First-principles data

formula  space group  theory  remark  result
Zr2Ru6C  Fm-3m  HSE06  -  calculated E_gap 0.0 eV
Ca2LaYSe4  P2/m  r²SCAN+rVV10  -  plasma frequency 3.97 eV; Fermi-surface rms average of vF 6.30 ×10⁵ m/s; figure of merit ρ0λ 20.5 ×10⁻¹⁶ Ω m²; ħω_p,min 3.33 eV; largest intraband plasma frequency 4.32 eV; resistivity–mean free path product along the best axis 17.7 ×10⁻¹⁶ Ω m²
orthorhombic Hf3Pd2Si3  Cmcm  r2SCAN  -  plasma frequency 3.27 eV; Fermi-surface rms average of vF 4.43 ×10⁵ m/s; figure of merit ρ0λ 21.7 ×10⁻¹⁶ Ω m²; ħω_p,min 2.65 eV; largest intraband plasma frequency 3.96 eV; resistivity–mean free path product along the best axis 15.7 ×10⁻¹⁶ Ω m²
monoclinic Na3Cd2USe6  C2/m  r²SCAN+rVV10  -  convex hull distance ΔE_hull 8 meV/atom; cohesive energy per atom 3.54 eV atom⁻¹; density 5.76 g/cm^3; DFT+SOC formation energy -1.192 eV atom⁻¹
LaAuGa  Imm2  r2SCAN  -  bare conduction-electron plasma energy Ep 2.93 eV; smallest principal Drude plasma energy ħω_p 2.82 eV; energy of the lowest-lying plasmon 12.50 eV; percentage of solar radiation absorbed by an opaque slab 45 %; luminous transmittance T_lum for a 10 nm thin film 24 %; hyperbolic spectral bandwidth Δ(ħω) 0.00 eV
trigonal Sc3ZrCu8  P3m1  r2SCAN  -  optical dielectric constant (real part, 633 nm) -4.9; imaginary part of the dielectric function at 633 nm 15
hexagonal MgWB4  P6/mmm  r2SCAN  metallic, and in good metals electrons carry most of the heat  K/G 1.12; speed of longitudinal sound waves 7.94 km/s; shear sound velocity 5.07 km/s; average acoustic velocity 5.57 km/s; Debye temperature θD 796 K; minimum lattice contribution to the thermal conductivity 2.3 W/m-K
triclinic C22H36F8I2N2O2  P-1  r²SCAN+rVV10  -  C 2p orbital occupancy per atom 2.7; centre of gravity of the occupied C 2p states with respect to the top of the valence band -5.43 eV; H 1s orbital occupancy per atom 0.7; centre of gravity of the occupied H 1s states with respect to the top of the valence band -5.23 eV; O 2p orbital occupancy per atom 4.4; centre of gravity of the occupied O 2p states with respect to the top of the valence band -3.80 eV
trigonal CdNpI6  P-31m  r²SCAN+rVV10  -  separation of the two highest valence bands in the VBM spin channel 0.02 eV
orthorhombic Tb6Ni2Ga  Immm  r2SCAN  metallic, and in good metals electrons carry most of the heat  K/G 2.54; speed of longitudinal sound waves 3.26 km/s; shear sound velocity 1.65 km/s; average acoustic velocity 1.85 km/s; Debye temperature θD 190 K; minimum lattice contribution to the thermal conductivity 0.43 W/m-K
Cs2CuZnCl6  I4/mmm  r²SCAN+U+rVV10  -  calculated lowest direct bandgap 1.35 eV
V3NiRu4  I4/mmm  r2SCAN  -  Ru quadrupolar coupling magnitude 31.6 MHz; max. NQR freq. (Ru) 9.19 MHz